DFT results

Crystal & System & Method & Remark & Result \\
\hline
α-cristobalite SiO2(101) with 4.9 single silanols per nm² & band of the symmetric C-H stretch of CH3 bonded to C (mixed with the antisymmetric C-H stretch of CH3 bonded to N; one mode per cell) at the reacting site before the step O-Hf(NEtMe)(OH)2* + H2O → O-Hf(OH)3* + HNEtMe (earlier: Hf(NEtMe)4 binds at O-H and loses NEtMe as HNEtMe, then H2O replaces the grafted group's NEtMe with OH, releasing HNEtMe (twice)), 1.6 nm² cell & PBEsol & not checked against measurements; rough, from few k-points & IR band intensity per simulation cell (sum over both field directions parallel to the surface) 24 km/mol \\
Si(110) covered with hydrogen except at the reacting site & band of the symmetric B-Cl stretch of Cl bonded to B (mixed with the Si-B stretch of B bonded to two Cl and Si; the higher in wavenumber of 2 such; one mode per cell) at the reacting site after the step BCl3(g) → BCl2* + Cl* (at two bonded surface atoms (bare Si and bare Si)), cell area 1.3 nm² & r2SCAN+rVV10 & not checked against measurements; the product may have lower forms & IR intensity per cell with the field normal to the surface 53 km/mol \\